Computed values

## α-Al2O3, Ge_Al-La_Al complex, charge +2, spin 1/2, about C1 symmetry, nucleus: Ge with 6 O at 1.87 to 1.94 Å, part of the defect, 5.34 Å from the atom with the most spin
PBEsol on HSE06 geometries results
e²qQ/h of ⁷³Ge: -4.13 MHz
spin-up minus spin-down electron count in the atom's Voronoi cell: 0.000 electrons

## monoclinic HfO2, Ti_Hf-Y_Hf complex, charge 0, spin 1/2, about C1 symmetry, nucleus: Hf with 7 O at 2.00 to 2.30 Å, 2.17 Å from the atom with the most spin
PBEsol on HSE06 geometries results
remark: a lower, rearranged state exists
spin-up minus spin-down electron count in the atom's Voronoi cell: -0.009 electrons

## Si(100)-(2×1), with one H on each dimer atom, reaction Si-H* + ZrI4 → Si-ZrI3* + HI (ligand exchange on a hydrogen-ended surface), 1.18 nm² cell
transition-state theory on rev-vdW-DF2//r2SCAN+rVV10 results
remark: not checked against measurements
log10 of the rate constant (s⁻¹) for reaction from the adsorbed state at 300 °C: -0.2
log10 of the rate constant (s⁻¹) for reaction from the adsorbed state at 400 °C: 1.7

## amorphous Ga-Zn oxide (Ga:Zn = 2:1), O atom (neighbours Ga at 1.85 Å (which has 4 O), Ga at 1.87 Å (3 O), Zn at 1.93 Å (4 O); 2.94 Å from the defect) at an O vacancy holding one H (charge -1; as H on metal; the missing O was bonded to 3 Ga; nearest metals Ga at 1.7 Å, Ga at 1.8 Å, Ga at 2.2 Å, Zn at 2.9 Å and Ga at 3.1 Å)
DFT-r2SCAN results
remark: such values missed their lab check; a learned potential made the glass; metals trap two of the electrons
C_Q(¹⁷O): 4.85 MHz
EFG asymmetry parameter η: 0.46

## alpha-GaN, P_N-F_i complex, μ_tot(q = +2) = 1 μB, μ_tot(q = +1) = 0 μB, q = +1 in a metastable atomic configuration
DD-r2SCAN + one-dimensional multiphonon theory with HSE06 coupling results
remark: it has rearranged away from the named sites; one charge is never the lowest (negative U); other routes probably dominate; depends on where the coupling is taken; such values missed their lab check badly, and real capture can be far faster
direct NMP electron capture cross section, 300 K, charge state +2: 1.6e-20 cm²

## H diffusion along the Σ5 (001) twist grain boundary in bcc Mo
DFT-PBEsol results
remark: the same calculation in r2SCAN missed its lab check
segregation energy, E_seg, with respect to the most stable bulk site in Mo (negative for attraction): -0.96 eV

## ScCl3* → ScCl2* + Cl* on Al/Sc-terminated Al3Sc(111) with 8.6 preadsorbed CH3 per nm², lateral cell area: 1.16 nm²
r2SCAN+rVV10//rev-vdW-DF2 results
remark: the same calculation in rev-vdW-DF2 missed its lab check on clean surfaces' barriers; the layer rearranges into a higher form than its reference, and a lower one may exist; only an estimate, as no saddle converged
activation energy from the adsorbed reactant: 1.62 eV

## α-cristobalite SiO2(101) with 4.9 single silanols per nm², those unreacted O-H bonds that were held in place (5 per cell) around the step O-H* + Hf(OEt)4 → O-Hf(OEt)3* + EtOH, 1.6 nm² cell
finite-field PBEsol results
remark: not checked against measurements; each bond is taken as a local mode
total integrated IR intensity of their stretching bands before the step (out-of-plane polarization): 35 km/mol

## P at the Σ5 (310)/[001] symmetric tilt GB in body-centred cubic W, 1 solute atom per 0.79 nm²
DFT-r2SCAN results
remark: this method missed its lab check
solute segregation energy to the lowest-energy site from a substitutional site in bulk W (negative if bound): -2.84 eV

## a-InGaO (In:Ga = 3:1), hydroxyl's O at interstitial H (charge +1)
LAK on r2SCAN geometries results
remark: such values missed their lab check; a learned potential made the glass; some sites aren't minima in HSE06; some sites include a lasting rearrangement of the glass
average absolute ¹⁷O quadrupole coupling constant C_Q for the 3 sites where O is bonded to 1 In and 1 Ga: 5.86 MHz

## the sublimation Au3(C5HF6N2)3(s) → Au3(C5HF6N2)3(g) (C5HF6N2 has SMILES FC(F)(F)c1cc(C(F)(F)F)[n-]n1), molecular crystal, space group P-1, 2 formula units per primitive cell
r2SCAN-D4//rev-vdW-DF2 results
remark: the same calculation in rev-vdW-DF2 missed its lab check on differences between like compounds
static sublimation energy without vibrational contributions: 169.2 kJ mol⁻¹
ΔH_subl at 298 K (est., static energy less 2RT): 164.3 kJ mol⁻¹
D4 vdW part of the vibrationless sublimation energy: 108.6 kJ mol⁻¹

## β-Si3N4(0001) with 6.0 Si-H and 6.0 NH per nm², O atom (bonded to Si of the surface; accepting an H bond from N) of reacted O3 (split into OH (with H from the slab, on Si), O (on Si) and O (on N)), θ = 0.67 nm⁻²
HSE06 ΔSCF on r2SCAN+rVV10 geometries results
remark: its lab check passed, but had no case like this; other products may be lower; less sure, as electrons probably drifted into a level that the hole pulls down
O 1s binding energy (referenced to the vacuum level of the adsorbate-free surface, calibrated to one measured line): 533.17 eV